Relaxed structures from a DFT study of the etch step (*Si)3SiBr + NH3(g) → (*Si)3Si(NH2) + HBr(g) (NH3 replacing Br) on Si(111), with one Br on each top Si atom

They can include metastable forms, forms that only their symmetry keeps from distorting, and reference structures, such as a clean host or a free molecule. Many lattices were held, and may come from another functional. Learned potentials proposed many of the starting structures, and made any amorphous part.

A slab (9 Br, 12 H, 1 N and 54 Si atoms), relaxed in r2SCAN+rVV10 with the first 27 atoms held:
76
Lattice="11.531 0 0 -5.7655 9.9861 0 0 0 27.5" pbc="T T F"
H 1.922 1.11 6
H 5.765 1.11 6
H 9.609 1.11 6
H 0 4.438 6
H 3.844 4.438 6
H 7.687 4.438 6
H -1.922 7.767 6
H 1.922 7.767 6
H 5.766 7.767 6
Si 1.922 1.11 7.496
Si 5.765 1.11 7.496
Si 9.609 1.11 7.496
Si 0 4.438 7.496
Si 3.844 4.438 7.496
Si 7.687 4.438 7.496
Si -1.922 7.767 7.496
Si 1.922 7.767 7.496
Si 5.766 7.767 7.496
Si 0 0 8.28
Si 3.844 0 8.28
Si 7.687 0 8.28
Si -1.922 3.329 8.28
Si 1.922 3.329 8.28
Si 5.766 3.329 8.28
Si -3.844 6.657 8.28
Si 0 6.657 8.28
Si 3.844 6.657 8.28
Si 0 0 10.626
Si 3.844 0 10.628
Si 7.688 0 10.628
Si -1.922 3.329 10.628
Si 1.923 3.329 10.627
Si 5.766 3.328 10.627
Si -3.844 6.657 10.628
Si 0 6.657 10.628
Si 3.844 6.656 10.627
Si 0.002 2.219 11.411
Si 3.845 2.219 11.412
Si 7.688 2.219 11.412
Si -1.921 5.547 11.414
Si 1.923 5.547 11.414
Si 5.766 5.547 11.413
Si -3.843 8.876 11.411
Si 0.001 8.877 11.414
Si 3.845 8.876 11.411
Si 0.002 2.218 13.765
Si 3.849 2.22 13.766
Si 7.687 2.219 13.765
Si -1.923 5.546 13.768
Si 1.923 5.546 13.769
Si 5.767 5.542 13.767
Si -3.843 8.875 13.766
Si 0.001 8.877 13.768
Si 3.845 8.874 13.765
Si 1.927 1.109 14.528
Si 5.768 1.107 14.539
Si 9.61 1.108 14.527
Si 0.001 4.437 14.531
Si 3.844 4.437 14.54
Si 7.69 4.436 14.538
Si -1.92 7.765 14.532
Si 1.923 7.766 14.531
Si 5.767 7.762 14.528
Br 1.931 1.111 16.754
Br 5.771 1.14 16.759
Br 9.612 1.107 16.754
Br 0.002 4.435 16.758
Br 3.867 4.426 16.761
Br 7.667 4.42 16.76
Br -1.92 7.767 16.759
Br 1.927 7.765 16.758
Br 5.771 7.764 16.755
N 5.886 3.196 19.832
H 5.083 2.729 20.24
H 6.709 2.726 20.195
H 5.898 4.136 20.214

A slab (9 Br, 12 H, 1 N and 54 Si atoms), relaxed in r2SCAN+rVV10 with the first 27 atoms held:
76
Lattice="11.531 0 0 -5.7655 9.9861 0 0 0 27.5" pbc="T T F"
H 1.922 1.11 6
H 5.765 1.11 6
H 9.609 1.11 6
H 0 4.438 6
H 3.844 4.438 6
H 7.687 4.438 6
H -1.922 7.767 6
H 1.922 7.767 6
H 5.766 7.767 6
Si 1.922 1.11 7.496
Si 5.765 1.11 7.496
Si 9.609 1.11 7.496
Si 0 4.438 7.496
Si 3.844 4.438 7.496
Si 7.687 4.438 7.496
Si -1.922 7.767 7.496
Si 1.922 7.767 7.496
Si 5.766 7.767 7.496
Si 0 0 8.28
Si 3.844 0 8.28
Si 7.687 0 8.28
Si -1.922 3.329 8.28
Si 1.922 3.329 8.28
Si 5.766 3.329 8.28
Si -3.844 6.657 8.28
Si 0 6.657 8.28
Si 3.844 6.657 8.28
Si 3.839 0.014 10.631
Si 7.693 0.002 10.627
Si 1.924 3.342 10.632
Si 5.764 3.33 10.633
Si 9.61 3.323 10.627
Si 0.017 6.648 10.613
Si 3.833 6.648 10.632
Si 7.673 6.655 10.632
Si -5.763 9.985 10.62
Si 0.008 2.214 11.403
Si 3.843 2.236 11.437
Si 7.685 2.221 11.426
Si 5.751 5.54 11.437
Si -1.915 5.555 11.368
Si -3.844 8.877 11.411
Si -0.003 8.867 11.368
Si 3.852 8.872 11.402
Si 1.922 5.547 11.462
Si -1.853 5.552 13.701
Si 0.031 8.815 13.701
Si 0.016 2.212 13.751
Si 3.861 2.236 13.802
Si 7.7 2.212 13.795
Si 2.035 5.482 13.835
Si 5.759 5.525 13.802
Si -3.83 8.869 13.767
Si 3.857 8.867 13.751
Si 5.77 1.021 14.476
Si 1.941 1.104 14.518
Si 9.633 1.096 14.528
Si 0.036 4.43 14.507
Si 7.765 4.479 14.476
Si 1.948 7.74 14.507
Si -1.901 7.755 14.501
Si 5.78 7.753 14.518
Si 3.943 4.381 14.848
H 5.986 3.199 15.989
N 5.136 3.691 16.254
Br 5.757 0.794 16.731
Br -0.274 4.335 16.708
Br 7.955 4.604 16.731
Br -1.926 7.771 16.728
Br 1.876 8.056 16.708
Br 9.639 1.093 16.757
Br 1.96 1.159 16.757
H 4.603 3.051 16.842
H 5.427 4.472 16.842
Br 2.866 5.003 16.849
Br 5.742 7.71 16.757

A slab (9 Br, 12 H, 1 N and 54 Si atoms), relaxed in r2SCAN+rVV10 with the first 27 atoms held:
76
Lattice="11.531 0 0 -5.7655 9.9861 0 0 0 27.5" pbc="T T F"
H 1.922 1.11 6
H 5.765 1.11 6
H 9.609 1.11 6
H 0 4.438 6
H 3.844 4.438 6
H 7.687 4.438 6
H -1.922 7.767 6
H 1.922 7.767 6
H 5.766 7.767 6
Si 1.922 1.11 7.496
Si 5.765 1.11 7.496
Si 9.609 1.11 7.496
Si 0 4.438 7.496
Si 3.844 4.438 7.496
Si 7.687 4.438 7.496
Si -1.922 7.767 7.496
Si 1.922 7.767 7.496
Si 5.766 7.767 7.496
Si 0 0 8.28
Si 3.844 0 8.28
Si 7.687 0 8.28
Si -1.922 3.329 8.28
Si 1.922 3.329 8.28
Si 5.766 3.329 8.28
Si -3.844 6.657 8.28
Si 0 6.657 8.28
Si 3.844 6.657 8.28
Si 0.001 0.001 10.626
Si 7.687 0 10.627
Si -1.922 3.33 10.627
Si 1.923 3.328 10.624
Si 5.765 3.328 10.624
Si 0.004 6.654 10.634
Si 3.845 6.659 10.627
Si 7.684 6.654 10.633
Si -1.922 9.979 10.622
Si 0.001 2.221 11.409
Si 3.844 2.211 11.393
Si 7.688 2.22 11.41
Si -1.922 5.547 11.42
Si 1.932 5.543 11.419
Si 5.759 5.543 11.419
Si -3.843 8.876 11.414
Si 0.001 8.876 11.414
Si 3.845 8.879 11.411
Si 3.845 2.248 13.734
Si 0.001 2.225 13.763
Si 7.689 2.224 13.763
Si -1.921 5.554 13.779
Si 1.939 5.551 13.776
Si 5.752 5.552 13.775
Si -3.842 8.883 13.769
Si 0.001 8.883 13.769
Si 3.845 8.883 13.763
Si 1.936 1.124 14.511
Si 5.755 1.123 14.51
Si 9.611 1.116 14.531
Si 0.011 4.446 14.526
Si 7.679 4.446 14.526
Si -1.92 7.775 14.538
Si 1.924 7.774 14.53
Si 5.767 7.775 14.53
Si 3.847 4.442 14.597
N 3.853 4.4 16.346
Br 1.957 1.16 16.747
Br 5.739 1.156 16.746
H 3.044 3.914 16.733
H 4.684 3.948 16.725
Br 9.614 1.129 16.754
Br 7.614 4.448 16.761
Br 0.076 4.45 16.76
Br -1.922 7.767 16.762
Br 1.943 7.757 16.753
Br 5.749 7.757 16.752
H 3.841 5.479 17.89
Br 3.851 5.714 19.333

A slab (9 Br, 12 H, 1 N and 54 Si atoms), relaxed in r2SCAN+rVV10 with the first 27 atoms held:
76
Lattice="11.531 0 0 -5.7655 9.9861 0 0 0 27.5" pbc="T T F"
H 1.922 1.11 6
H 5.765 1.11 6
H 9.609 1.11 6
H 0 4.438 6
H 3.844 4.438 6
H 7.687 4.438 6
H -1.922 7.767 6
H 1.922 7.767 6
H 5.766 7.767 6
Si 1.922 1.11 7.496
Si 5.765 1.11 7.496
Si 9.609 1.11 7.496
Si 0 4.438 7.496
Si 3.844 4.438 7.496
Si 7.687 4.438 7.496
Si -1.922 7.767 7.496
Si 1.922 7.767 7.496
Si 5.766 7.767 7.496
Si 0 0 8.28
Si 3.844 0 8.28
Si 7.687 0 8.28
Si -1.922 3.329 8.28
Si 1.922 3.329 8.28
Si 5.766 3.329 8.28
Si -3.844 6.657 8.28
Si 0 6.657 8.28
Si 3.844 6.657 8.28
Si 7.688 -0.001 10.627
Si -1.922 3.327 10.627
Si 1.922 3.327 10.627
Si 5.766 3.327 10.627
Si -3.843 6.656 10.627
Si 0.001 6.657 10.628
Si 3.844 6.656 10.627
Si -5.765 9.985 10.626
Si -1.922 9.985 10.627
Si 0.001 2.217 11.411
Si 3.845 2.218 11.412
Si 7.688 2.218 11.413
Si -1.921 5.546 11.412
Si 1.923 5.545 11.413
Si 5.766 5.546 11.41
Si -3.843 8.875 11.411
Si 0.001 8.876 11.412
Si 3.845 8.874 11.41
Si -0.001 2.211 13.764
Si 3.845 2.216 13.766
Si 7.694 2.213 13.767
Si -1.92 5.545 13.766
Si 1.922 5.543 13.767
Si 5.766 5.546 13.764
Si -3.843 8.874 13.764
Si 0.002 8.875 13.766
Si 3.845 8.872 13.761
Si 1.923 1.106 14.531
Si 5.769 1.108 14.531
Si 9.613 1.1 14.538
Si 0 4.43 14.53
Si 3.845 4.434 14.53
Si 7.689 4.434 14.525
Si -1.92 7.765 14.529
Si 1.924 7.763 14.53
Si 5.766 7.764 14.53
Br 1.916 1.103 16.755
Br 5.767 1.105 16.76
Br 9.6 1.103 16.757
Br 0.001 4.43 16.758
Br 3.846 4.435 16.756
Br 7.682 4.447 16.755
Br -1.923 7.769 16.755
Br 1.926 7.769 16.754
Br 5.762 7.77 16.754
H 7.881 2.385 19.149
H 9.297 3.176 19.23
N 8.777 2.4 19.628
H 8.59 2.637 20.597

A slab (9 Br, 12 H, 1 N and 54 Si atoms), relaxed in r2SCAN+rVV10 with the first 27 atoms held:
76
Lattice="11.531 0 0 -5.7655 9.9861 0 0 0 27.5" pbc="T T F"
H 1.922 1.11 6
H 5.765 1.11 6
H 9.609 1.11 6
H 0 4.438 6
H 3.844 4.438 6
H 7.687 4.438 6
H -1.922 7.767 6
H 1.922 7.767 6
H 5.766 7.767 6
Si 1.922 1.11 7.496
Si 5.765 1.11 7.496
Si 9.609 1.11 7.496
Si 0 4.438 7.496
Si 3.844 4.438 7.496
Si 7.687 4.438 7.496
Si -1.922 7.767 7.496
Si 1.922 7.767 7.496
Si 5.766 7.767 7.496
Si 0 0 8.28
Si 3.844 0 8.28
Si 7.687 0 8.28
Si -1.922 3.329 8.28
Si 1.922 3.329 8.28
Si 5.766 3.329 8.28
Si -3.844 6.657 8.28
Si 0 6.657 8.28
Si 3.844 6.657 8.28
Si 0.001 0 10.626
Si 3.845 0 10.627
Si 7.688 0 10.627
Si -1.922 3.329 10.627
Si 1.922 3.329 10.627
Si 5.766 3.328 10.627
Si -3.843 6.657 10.627
Si 0 6.657 10.628
Si 3.844 6.657 10.627
Si 0.001 2.218 11.412
Si 3.844 2.219 11.412
Si 7.688 2.219 11.413
Si -1.921 5.547 11.413
Si 1.923 5.547 11.412
Si 5.766 5.546 11.41
Si -3.841 8.876 11.41
Si 0.001 8.877 11.412
Si 3.845 8.877 11.411
Si 0.002 2.216 13.766
Si 3.843 2.218 13.766
Si 7.688 2.219 13.767
Si -1.921 5.547 13.767
Si 1.923 5.545 13.767
Si 5.768 5.547 13.762
Si -3.84 8.876 13.762
Si 0.001 8.876 13.766
Si 3.85 8.872 13.765
Si 1.923 1.106 14.533
Si 5.766 1.109 14.53
Si 9.61 1.105 14.528
Si 0.001 4.435 14.53
Si 3.847 4.438 14.531
Si 7.689 4.438 14.533
Si -1.92 7.766 14.532
Si 1.925 7.766 14.527
Si 5.774 7.764 14.53
Br 5.768 7.768 16.749
Br 1.92 1.104 16.756
Br 5.762 1.114 16.755
Br 9.605 1.122 16.758
Br 0 4.436 16.755
Br 3.844 4.437 16.758
Br 7.681 4.447 16.757
Br -1.922 7.767 16.756
Br 1.918 7.769 16.758
H 3.962 8.921 18.947
H 3.805 7.389 19.458
N 4.349 8.236 19.59
H 4.15 8.567 20.527

A slab (9 Br, 12 H, 1 N and 54 Si atoms), relaxed in r2SCAN+rVV10 with the first 27 atoms held:
76
Lattice="11.531 0 0 -5.7655 9.9861 0 0 0 27.5" pbc="T T F"
H 1.922 1.11 6
H 5.765 1.11 6
H 9.609 1.11 6
H 0 4.438 6
H 3.844 4.438 6
H 7.687 4.438 6
H -1.922 7.767 6
H 1.922 7.767 6
H 5.766 7.767 6
Si 1.922 1.11 7.496
Si 5.765 1.11 7.496
Si 9.609 1.11 7.496
Si 0 4.438 7.496
Si 3.844 4.438 7.496
Si 7.687 4.438 7.496
Si -1.922 7.767 7.496
Si 1.922 7.767 7.496
Si 5.766 7.767 7.496
Si 0 0 8.28
Si 3.844 0 8.28
Si 7.687 0 8.28
Si -1.922 3.329 8.28
Si 1.922 3.329 8.28
Si 5.766 3.329 8.28
Si -3.844 6.657 8.28
Si 0 6.657 8.28
Si 3.844 6.657 8.28
Si 0.001 -0.001 10.626
Si 3.844 -0.001 10.627
Si 7.688 0 10.627
Si -1.921 3.328 10.627
Si 1.922 3.328 10.627
Si 5.766 3.328 10.627
Si -3.843 6.656 10.627
Si 0.001 6.657 10.628
Si 3.844 6.657 10.626
Si 0.002 2.218 11.411
Si 3.845 2.218 11.411
Si 7.688 2.218 11.413
Si -1.921 5.546 11.412
Si 1.923 5.546 11.412
Si 5.766 5.546 11.411
Si -3.843 8.875 11.411
Si 0.001 8.877 11.412
Si 3.846 8.875 11.41
Si 0 2.213 13.763
Si 3.846 2.216 13.766
Si 7.694 2.213 13.767
Si -1.92 5.546 13.766
Si 1.923 5.544 13.766
Si 5.767 5.546 13.764
Si -3.843 8.874 13.765
Si 0.003 8.875 13.767
Si 3.846 8.872 13.762
Si 1.923 1.107 14.531
Si 5.769 1.108 14.531
Si 9.615 1.101 14.537
Si 0.001 4.431 14.53
Si 3.846 4.435 14.53
Si 7.689 4.434 14.525
Si -1.92 7.766 14.53
Si 1.925 7.764 14.531
Si 5.767 7.764 14.53
Br 1.915 1.105 16.755
Br 5.76 1.103 16.76
Br 9.602 1.11 16.756
Br 0.003 4.432 16.758
Br 3.842 4.436 16.755
Br 7.679 4.446 16.755
Br -1.921 7.767 16.756
Br 1.926 7.772 16.755
Br 5.763 7.77 16.754
H 7.782 2.254 19.076
H 9.133 3.121 19.314
N 8.644 2.282 19.612
H 8.385 2.421 20.583

A slab (8 Br, 11 H, 1 N and 54 Si atoms), relaxed in r2SCAN+rVV10 with the first 27 atoms held:
74
Lattice="11.531 0 0 -5.7655 9.9861 0 0 0 27.5" pbc="T T F"
H 1.922 1.11 6
H 5.766 1.11 6
H 9.609 1.11 6
H 0 4.438 6
H 3.844 4.438 6
H 7.687 4.438 6
H -1.922 7.767 6
H 1.922 7.767 6
H 5.766 7.767 6
Si 1.922 1.11 7.496
Si 5.766 1.11 7.496
Si 9.609 1.11 7.496
Si 0 4.438 7.496
Si 3.844 4.438 7.496
Si 7.687 4.438 7.496
Si -1.922 7.767 7.496
Si 1.922 7.767 7.496
Si 5.766 7.767 7.496
Si 0 0 8.28
Si 3.844 0 8.28
Si 7.687 0 8.28
Si -1.922 3.329 8.28
Si 1.922 3.329 8.28
Si 5.766 3.329 8.28
Si -3.844 6.658 8.28
Si 0 6.658 8.28
Si 3.844 6.658 8.28
Si 3.847 0.002 10.63
Si -1.92 3.327 10.629
Si 1.924 3.329 10.625
Si 5.769 3.328 10.626
Si -0.002 6.657 10.626
Si 3.844 6.656 10.624
Si 7.687 6.655 10.631
Si -5.762 9.985 10.626
Si 1.924 9.985 10.629
Si 0.004 2.218 11.409
Si 3.846 2.223 11.411
Si 7.69 2.217 11.416
Si -1.92 5.544 11.417
Si 1.921 5.549 11.404
Si 5.763 5.544 11.413
Si -3.841 8.876 11.416
Si 0.003 8.875 11.416
Si 3.849 8.875 11.409
Si 0.003 2.218 13.764
Si 3.852 2.237 13.764
Si 7.689 2.219 13.772
Si -1.919 5.541 13.776
Si 1.951 5.532 13.75
Si 5.756 5.534 13.766
Si -3.838 8.875 13.774
Si 0.008 8.878 13.774
Si 3.844 8.873 13.764
Si 1.936 1.115 14.517
Si 5.764 1.111 14.534
Si 9.614 1.106 14.53
Si 0.02 4.443 14.514
Si 7.685 4.439 14.537
Si 1.927 7.747 14.519
Si -1.913 7.763 14.535
Si 5.768 7.755 14.515
Si 3.859 4.431 14.612
N 3.969 4.37 16.315
Br 0.071 4.434 16.748
Br 1.969 1.149 16.757
Br 5.771 1.105 16.763
Br 9.632 1.096 16.758
H 3.361 3.757 16.842
Br 7.684 4.431 16.766
H 4.221 5.198 16.839
Br 1.965 7.71 16.753
Br 5.756 7.707 16.756
Br -1.914 7.765 16.763
